Simulation summary

Formula & Symmetry & Case & Functional & Remark & Result \\
\hline
tetragonal intermetallic ZrVMoGa4 & I-4m2, No. 119 & - & DFT-PBEsol & - & ΔE_f -0.4 eV per atom \\
tetragonal intermetallic Y2ScAu2 & P4/mbm, No. 127 & neutral Sc vacancy (VSc), 30-atom host supercell & DFT-HSE06 & - & density of states within about 0.4 eV of the Fermi energy 0.822 states/eV per atom \\
Au5In & P4/mmm & - & mBEEF & - & density of states within about 0.4 eV of the Fermi energy 0.324 states/eV per atom \\
cubic NpSe (neptunium selenide) & Fm-3m, No. 225 & (110) facet, 8.0 Å thick layer & DFT-PBEsol & - & work function 3.0 eV \\
hexagonal Y3MnAl3Ge2 (yttrium manganese aluminum germanide) & P-62m, No. 189 & neutral Y vacancy (VY), 27-atom simulation cell, with respect to the elemental phases & SOGGA & not the ground state; doubtful: it includes the strain energy of another functional's geometry & formation energy E_f 3.7 eV \\
tetragonal intermetallic La3Ag2Zn (110) surface & P4/mmm, No. 123 & 7.9 Å thick layer & DFT-HSE06 & - & work function 3.0 eV \\
tetragonal intermetallic Mg4RhAg3 & P4/mmm, No. 123 & - & DFT-PBEsol & - & volume per atom 17 Å³/atom \\
rhombohedral Nb3C2 (niobium carbide) & R-3c, No. 167 & (0001) facet, 15.0 Å thick layer & DFT-PBEsol & - & work function 4.8 eV \\